| Formula | Symmetry | System | Functional | Number of Li atoms inserted per formula unit |
|---|---|---|---|---|
| InCuF<sub>6</sub> | P4<sub>2</sub>nm | element: Li | the filling of voids (r²SCAN) | 1 |
| GeVO4 | I41md | element: Li | the filling of voids (a learned potential's choice of filling) | 1 |
| MnF<sub>3</sub> | C222<sub>1</sub> | element: Li | the filling of voids (a learned potential's choice of filling) | 0.5 |
| Co<sub>3</sub>Sr<sub>2</sub>O<sub>8</sub> | P-1 | element: Li | the filling of voids (a learned potential's choice of filling) | 1 |
| VAgF<sub>6</sub> | P312 | element: Li | the filling of voids (a learned potential's choice of filling) | 1 |
| murdochite-type Ni6MnO8 | Fm-3m | - | the filling of voids (a learned potential's choice of filling) | 1 |
| MnNiCa<sub>2</sub>O<sub>6</sub> | R3 | element: Li | the filling of voids (a learned potential's choice of filling) | 1 |
| V<sub>2</sub>Co<sub>2</sub>MgO<sub>8</sub> | C2/m | - | the filling of voids (a learned potential's choice of filling) | 1 |
| CuAgO<sub>2</sub> | C2/m | element: Li | the filling of voids (a learned potential's choice of filling) | 1 |
| CrCuO<sub>4</sub> | I-4 | element: Li | the filling of voids (a learned potential's choice of filling) | 1 |
| NbFeMnO<sub>6</sub> | R3 | element: Li | the filling of voids (a learned potential's choice of filling) | 1 |
| Cr<sub>2</sub>CsF<sub>6</sub> | C2/m | element: Li | the filling of voids (a learned potential's choice of filling) | 1 |
| YCu2O4 | C2/c | element: Li | the filling of voids (a learned potential's choice of filling) | 2 |